At the DFT-PBE level, FeVMoO7 [Pm] shows a formation energy of -1.88 eV/atom.
According to r2SCAN+D3, SbF3 [R3m] has a formation energy of -2.48 eV/atom. In experiments on SbF3 (orthorhombic, Ama2), the formation enthalpy is -915.5 kJ/mol, or -2.372 eV/atom (298 K).
According to DFT-r2SCAN, RuBe [P6_3/mmc] has a formation energy of -0.19 eV/atom.
At the HSEsol level, Cs2RbI3 [P-3m1] shows a formation energy of -1.67 eV/atom.
At the r2SCAN+rVV10 level, Ca2Zn2P2Te [R-3m] shows a formation energy of -1.11 eV/atom.
According to DFT-PBE, Cs2Sc2SnS6 [P-31m] has a formation energy of -1.38 eV/atom.
At the r2SCAN+U+rVV10 level, MoCl3 [R-3c] shows a formation energy of -1.24 eV/atom. Measurements on MoCl3 (phase not stated) find a formation enthalpy of -92.5 kcal/mol, or -1 eV/atom (298 K).
At the DFT-r2SCAN level, LaCoGe [P4/nmm] shows a formation energy of -0.60 eV/atom.
According to DFT-PBE, KCr3Te3 [P6_3/m] has a formation energy of -0.38 eV/atom.
At the DFT-PBE level, ThCr2Si2-type LaCo2Si2 shows a formation energy of -0.72 eV/atom.
According to DFT-r2SCAN, Mn3Si [Pm-3n] (non-spin-polarized) has a formation energy of 0.08 eV/atom. As measured, Mn3Si (cubic, Fm-3m) has a formation enthalpy of -110.5 kJ/mol (298 K).
At the DFT-r2SCAN level, EuAg4Sb2 [R-3m] shows a formation energy of -0.37 eV/atom.